DFT results

monoclinic hafnium oxide, tin-sulfur pair (Sn_Hf–S_O), charge +1, spin 1/2, on the O site with 3 Hf at a mean 2.08 Å, about C1 symmetry, nucleus: Sn with 5 O at 2.01 to 2.22 Å and 1 S at 2.33 Å, part of the defect, 2.33 Å from the atom with the most spin | HSE06 (remark: this charge is never the stable one) | site spin magnetisation (Voronoi-cell integration): 0.002 electrons | integrated s spin density inside the atomic PAW sphere: -0.001 electrons | d-projected spin magnetization within the atom's PAW sphere: 0.002 electrons | atomic f spin population ρ_f (PAW sphere): 0.001 electrons